DFT results

Crystal	Symmetry	Case	Method	Remark	Result
Cu	Fm-3m	ordered alloy with Ti on 1 of 16 Cu sites, neutral Cu15Ti cell of symmetry Im-3m, in tension along [110], other stresses relaxed	RPBE	-	true tensile stress (at 8.1% tensile strain) 3.73 GPa; true tensile stress (at 8.8% tensile strain) 3.60 GPa; true tensile stress (at 10% tensile strain) 3.09 GPa
CeO2	Fm-3m	fluorite-type structure, in tension along [100], other stresses relaxed	DFT (r2SCAN)	run without spin, though a magnetic state lies lower at the highest stress; past the first instability in r2SCAN	true tensile stress (at 7.5% tensile strain) 22.0 GPa; true tensile stress (at 10% tensile strain) 28.6 GPa; true tensile stress (at 12.5% tensile strain) 35.0 GPa; true tensile stress (at 15% tensile strain) 41.0 GPa; true tensile stress (at 17.5% tensile strain) 46.6 GPa; true tensile stress (at 20% tensile strain) 51.7 GPa
Ni	Fm-3m	in tension along [211], other stresses relaxed	DFT (r2SCAN)	past the first instability in PBEsol	true tensile stress (at 10% tensile strain) 20.9 GPa; true tensile stress (at 12.5% tensile strain) 23.5 GPa; true tensile stress (at 15% tensile strain) 25.3 GPa; true tensile stress (at 17.5% tensile strain) 26.6 GPa; true tensile stress (at 20% tensile strain) 27.2 GPa; true tensile stress (at 22.5% tensile strain) 27.2 GPa
Sn	I4₁/amd	white-tin-type structure, in tension along [100], other stresses relaxed	DFT (r2SCAN)	past the peak, where the crystal may have given way	true tensile stress (at 5% tensile strain) 2.21 GPa
hafnium silicide HfSi₂	Cmcm	C49 structure, axes c < a < b, in tension along [010], other stresses relaxed	RPBE	-	true tensile stress (at 1% tensile strain) 1.41 GPa; true tensile stress (at 2.5% tensile strain) 3.40 GPa; true tensile stress (at 5% tensile strain) 6.44 GPa; true tensile stress (at 7.5% tensile strain) 9.10 GPa; true tensile stress (at 10% tensile strain) 11.4 GPa; true tensile stress (at 12.5% tensile strain) 13.6 GPa
SiO₂	P3₁21	α-quartz structure, in tension along [2-1-10], other stresses relaxed	DFT-PBEsol	past the first instability in r2SCAN	true tensile stress (at 27.5% tensile strain) 35.3 GPa
Ru	Fm-3m	in uniaxial strain normal to (110), lateral lattice held	DFT-PBEsol	past the first instability in r2SCAN	true tensile stress (at 24% tensile strain) 55.0 GPa; true tensile stress (at 27% tensile strain) 53.7 GPa
zinc sulfide ZnS	F-43m	in tension along [110], other stresses relaxed	DFT (r2SCAN)	-	true tensile stress (at 30% tensile strain) 11.7 GPa; true tensile stress (at 32.5% tensile strain) 11.5 GPa